Relaxed structures from a DFT study of the gas-phase oxidative addition NbHCp2 + SiH2Cl2 → NbH(SiH2Cl)Cp2Cl

They can include metastable forms and fragments. Learned potentials proposed many of the starting structures.

A free molecule (10 C, 2 Cl, 13 H, 1 Nb and 1 Si atoms, singlet), relaxed in ωB97X-D3(BJ):
27
pbc="F F F"
Nb -0.176 -0.281 0.261
C 2.044 -0.074 -0.443
H 2.289 0.393 -1.394
C 1.797 -1.46 -0.212
H 1.817 -2.249 -0.96
C 1.568 -1.642 1.18
H 1.367 -2.585 1.683
C 1.654 -0.371 1.798
H 1.472 -0.162 2.85
C 1.968 0.602 0.806
H 2.209 1.648 0.976
C -1.948 -1.388 -0.908
H -2.395 -2.313 -0.552
C -0.82 -1.27 -1.766
H -0.259 -2.1 -2.193
C -0.586 0.116 -2.006
H 0.18 0.546 -2.647
C -1.571 0.858 -1.297
H -1.721 1.933 -1.358
C -2.394 -0.078 -0.607
H -3.207 0.177 0.071
Cl -1.388 0.381 2.378
H -0.756 -1.687 1.064
Si -0.379 2.2 0.908
H -1.73 2.802 0.873
H 0.352 2.652 2.112
Cl 0.614 3.353 -0.616

The reactants' complex (10 C, 2 Cl, 13 H, 1 Nb and 1 Si atoms, triplet), relaxed in ωB97X-D3(BJ):
27
pbc="F F F"
Nb -0.385 0.316 -0.064
C 0.196 2.452 0.834
H 0.528 3.265 0.19
C 1.034 1.488 1.466
H 2.119 1.437 1.384
C 0.22 0.615 2.235
H 0.57 -0.222 2.837
C -1.132 1.024 2.062
H -2.003 0.56 2.525
C -1.146 2.162 1.201
H -2.03 2.718 0.89
C -0.59 -1.11 -1.978
H 0.278 -1.388 -2.573
C -1.419 0.024 -2.202
H -1.3 0.76 -2.996
C -2.432 0.019 -1.204
H -3.232 0.752 -1.101
C -2.23 -1.123 -0.373
H -2.851 -1.418 0.473
C -1.093 -1.827 -0.858
H -0.676 -2.744 -0.444
H 1.268 0.134 -0.713
Cl 2.069 -2.311 1.067
Si 3.179 -1.425 -0.412
H 3.552 -0.055 -0.041
H 2.555 -1.627 -1.725
Cl 4.954 -2.477 -0.482

A free molecule (10 C, 2 Cl, 13 H, 1 Nb and 1 Si atoms, singlet), relaxed in ωB97X-D3(BJ):
27
pbc="F F F"
Nb -0.115 0.106 -0.146
C -2.265 -0.838 0.279
H -3.158 -0.215 0.257
C -1.419 -1.066 1.411
H -1.58 -0.673 2.413
C -0.362 -1.921 1.013
H 0.424 -2.328 1.646
C -0.546 -2.213 -0.38
H 0.056 -2.904 -0.967
C -1.742 -1.57 -0.804
H -2.132 -1.573 -1.818
C -0.195 2.519 -0.306
H -0.657 2.972 -1.18
C 1.165 2.09 -0.218
H 1.925 2.22 -0.985
C 1.362 1.532 1.078
H 2.303 1.167 1.485
C 0.112 1.544 1.745
H -0.069 1.178 2.754
C -0.846 2.172 0.888
H -1.899 2.334 1.117
Cl -0.501 0.562 -2.575
H 1.33 -0.579 0.408
Si 1.753 -0.851 -1.605
H 2.656 0.209 -2.12
H 1.303 -1.684 -2.742
Cl 3.099 -2.19 -0.649
